ordered Sn$_{0.25}$Si$_{0.75}$ (P$\bar{4}$m2) (under an applied pressure of 1 GPa) was studied in PBEsol (remark: without LO-TO splitting), where its highest zone-center phonon equals 462 cm-1.
Within r2SCAN, Y$_4$C$_2$SbP (P$\bar{6}$m2) is found to have a formation energy of -0.91 eV/atom.